r²SCAN on r²SCAN+rVV10 geometries predicts that an isolated slab with 6 metal-atom layers built from bulk Fm-3m ZrO2 in the (100) orientation (26 Å² surface cell, 2 H2O added to each of the top and bottom faces) (remark: not checked against measurements; the film left that phase as it relaxed, and what it became depends on the search; sensitive to the arrangement of H) has a magnitude of the vacuum-level step across the film of 0.04 eV.

LDA on r²SCAN+rVV10 geometries predicts that a free-standing (001) film of 6 cation layers cut from tetragonal (P42/nmc) HfO2 (indexed on a 3.6 × 3.6 × 5.2 Å cell, with 2 H2O taken up on each face per 25 Å² cell) (remark: not checked against measurements; the film left that phase as it relaxed, and what it became depends on the search; sensitive to the arrangement of H) has a magnitude of the vacuum-level step across the film of 0.00 eV.